Simulation summary

Formula & Symmetry & System & Functional & Remark & Maximum zone-center phonon frequency (no LO-TO splitting) [1/cm] \\
\hline
Al$_4$NP$_2$As & R3m & at 6 GPa & CHGNet 0.3.0 (machine-learned potential) & doubtful: it relaxed to a cell whose proportions differ from the given one's by over 8%; without LO-TO splitting & 537 \\
rhombohedral BiAlO3 & R3c & +6.75% shear strain between [1-100] and [11-20] & PBEsol & without LO-TO splitting & 721 \\
Ba$_3$Mn$_2$O$_5$ & Immm & - & CHGNet 0.3.0 (machine-learned potential) & not the ground state; doubtful: it relaxed to a cell whose proportions differ from the given one's by over 8%; without LO-TO splitting & 437 \\
Ti$_3$Cu$_4$ & I4/mmm & -1% biaxial strain in the (001) plane & EAM (force field) & doubtful: it relaxed to a cell whose proportions differ from the given one's by over 8%; without LO-TO splitting & 278 \\
LuAuO & P4/nmm & - & SevenNet-l3i5+D3(BJ) (machine-learned potential) & without LO-TO splitting & 507 \\
NbCr2C2 & R-3m & +1.5% uniaxial strain along [1-100] & SevenNet-l3i5 (machine-learned potential) & without LO-TO splitting & 689 \\
ScGaN$_2$ & Cm & +2% uniaxial strain along [010], other dimensions held & PBEsol & without LO-TO splitting & 677 \\
VNi$_5$ & C2/m & +1.5% uniaxial strain along [001] & PET-OMat-S (machine-learned potential) & without LO-TO splitting & 273 \\